At the DD-PBE0 on HSE06 geometries level, Si-site Zn in 3C-silicon carbide in F-43m (3C polytype, charge -1, spin 1/2, about C3v symmetry, nucleus: Si with 4 C at 1.86 to 1.90 Å, 1.86 Å from the atom with the most spin, mean of 3 alike) (remark: the isotropic part lacks core polarization) shows an isotropic HFCC of ²⁹Si of 22.5 MHz and an anisotropic ²⁹Si hyperfine constant b (A∥ = a + 2b) of 0.42 MHz. According to DD-PBE0 on HSE06 geometries, a substitutional Bi impurity paired with a substitutional Pt impurity in silicon (Si) (charge 0, spin 1/2, about Cs symmetry, nucleus: Si with 3 Si at 2.34 Å and 1 Bi at 2.63 Å, 4.43 Å from the atom with the most spin) (remark: the ground state is unsure; the isotropic part lacks core polarization) has an isotropic HFCC of ²⁹Si of -15.3 MHz and an anisotropic ²⁹Si hyperfine constant b (A∥ = a + 2b) of -7.81 MHz.